Simulation summary

amorphous SiO2 with 4.1 OH per nm², reaction O-H* + Ru(EtCp)(NC4H4) → O-Ru(EtCp)* + pyrrole (Ru(EtCp)(NC4H4) = (ethylcyclopentadienyl)(pyrrolyl)ruthenium) at a full inhibitor layer of (dimethylamino)trimethylsilane (bound by SiMe3(NMe2) + H* → SiC3H9* + C2H7N; 2.8 per nm²), less one molecule per cell,, 1.45 nm² cell, gas at 10 Pa / transition-state theory on HSE06-D3(BJ)//r2SCAN+rVV10 (remark: not checked against measurements; one patch of a glass that a learned potential made; the slab has a lower form; with estimated vibrations) / Arrhenius activation energy of desorption of the gaseous product (250 °C) 1.01 eV / log10 of the rate constant of desorption of the gaseous product in s⁻¹ (250 °C) 8.0